First-principles data

amorphous In-Ga-Zn oxide (In:Ga:Zn = 3:1:1), In atom (bonded to 6 O at 2.06 to 2.51 Å), defect-free, quenched sample 2; HSE06 on r²SCAN geometries (remark: such values missed their lab check, which had only other elements; a learned potential made the glass); quadrupole coupling C_Q of ¹¹⁵In -305 MHz
gaseous Si(nPr)Cl, name: chloro(propyl)silicon; CCSD(T)//ωB97X-D3(BJ); adiabatic electron affinity 0.93 eV
clean Cu₂O(111) surface, ordered monolayer of C6H6O (R-OH → RO* + H*, R = phenyl, H* on a surface anion); BEEF-vdW on rev-vdW-DF2 geometries (remark: not checked against measurements; a non-stoichiometric surface may be more stable; a small difference, which magnifies errors; at one density or more, not every molecule is bonded to the surface; at one density or more, protons moved, so the layer isn't quite the equation's product; at one density or more, includes a rearrangement of the surface); reaction energy per added molecule (on going from 3.23 to 4.84 per nm², negative if favourable) -0.4 eV
3C-SiC (F-43m), B migration by the vacancy mechanism, path: the lowest for long-range travel, on C's site, paired with a vacancy of C, charge +1; r²SCAN (remark: not checked against measurements); lowest principal value of the saddle's elastic dipole less the ground state's orientation average (positive if it expands the crystal) -10.9 eV; middle principal value of the saddle's elastic dipole less the ground state's orientation average (positive if it expands the crystal) -4.6 eV; highest principal value of the saddle's elastic dipole less the ground state's orientation average (positive if it expands the crystal) 28.9 eV